DFT results

Compound & Space group & Functional & Formation enthalpy [eV/atom] \\
\hline
tetragonal Cu₈Ag intermetallic & I4/mmm & r2SCAN & 0.04 \\
orthorhombic BaLu₂Te₄ (barium lutetium telluride) & Pnma & PBEsol & -1.48 \\
orthorhombic La₂SnS₅ (lanthanum tin sulfide) & Pbam & r2SCAN+rVV10 & -1.82 \\
monoclinic ordered Sr₁.₂₅Ca₀.₇₅Si & Pm & LAK & -0.44 \\
cubic potassium thioantimonate & I4̄3m & r2SCAN & -1.07 \\
Y4Al2O & I4/mmm & r2SCAN & -1.13 \\
rhombohedral Rb₂KMg₃H₉ (rubidium potassium magnesium hydride) & R3̄m & r2SCAN & -0.33 \\
trigonal BiCrTeO₆ & P3̄1c & r2SCAN & -1.59 \\